First-principles data

third transition state in the aqueous oxidation of the Ge-Si bond of Ge(OH)2F-SiH3 (a cluster model of SiGe) by H2O2, 3 further explicit waters, etchant at 1 mol/L, multistep oxidation; at this point: H transfer by ωB97M-V/SMD//B3LYP-D4 => IAO atomic charge at the Ge centre 0.92 e, IAO-derived partial atomic charge on the Si being displaced 1.02 e
second transition state for Ge–Sn bond cleavage by aqueous F⁻ in the GeSn cluster model GeH3-SnH3, 3 further explicit waters, etchant at 1 mol/L, direct path with no adduct; at this point: H transfer by ωB97M-V/SMD//B3LYP-D4 => IAO atomic charge at the Ge centre 0.83 e, IAO-derived partial atomic charge on the Sn being displaced 0.20 e
intermediate in the aqueous cleavage of the Ge-Ge bond of GeH(GeH3)2-GeH3 (a cluster model of germanium) by OH⁻, 3 further explicit waters, etchant at 1 mol/L, direct path with no adduct; at this point: with the bond broken and a new group on the center by ωB97M-V/SMD//B3LYP-D4 => IAO atomic charge at the Ge centre 0.54 e, IAO-derived partial atomic charge on the Ge being displaced -0.40 e, Ge-O WBO (newly formed bond) 0.71
the fifth transition state in the aqueous oxidation of the Ge-Sn bond of GeF3-SnH3 (a cluster model of GeSn) by peracetic acid, 3 further explicit waters, etchant at 1 mol/L, multistep oxidation; at this point: Ge-O forms and O-O breaks by ωB97M-V/SMD//B3LYP-D4 => IAO atomic charge at the Ge centre 1.08 e, IAO-derived partial atomic charge on the Sn being displaced 1.03 e, forming-bond Ge–O Wiberg index 0.29